Calculated properties

## trigonal RbKCd2As2 (P-3m1, #164)
DFT-HSE06 results
calculated E_g: 0.49 eV

## Pt3Zn5 (Cmmm)
DFT-PBEsol results
calculated E_g: 0.00 eV

## trigonal CoNiW2P4 (P-3m1, #164)
DFT-HSE06 results
calculated E_g: 0.00 eV

## Li2LaBiSe4 (P2/m)
DD-r2SCANH results
calculated E_g: 2.30 eV